A (110)-oriented surface of zincblende Si<sub>0.5</sub>Ge<sub>0.5</sub> (space group F-43m) (H-terminated 6.0 Å slab) was studied in HSE06@PBE, where its calculated smallest direct gap equals 2.171 eV.

A neutral vacant molybdenum site in MoRu<sub>3</sub> (space group P6<sub>3</sub>/mmc) (simulation box of 24 atoms) was studied in DFT (LDA), where its density of states within about 0.4 eV of the Fermi level equals 1.001 states/eV per atom.

Cl<sub>8</sub>Cs<sub>4</sub>HgZn (space group Pm) was studied in PET-OMat-S (machine-learned potential), where its bulk modulus equals 7 GPa.

Within DFT-PBEsol, moncheite (platinum ditelluride) is found to have a lattice constant a of 4.043 Å and a lattice constant c of 5.146 Å. In experiments on it, a = 4.01, c = 5.2 Å (CdI2 type (C6)).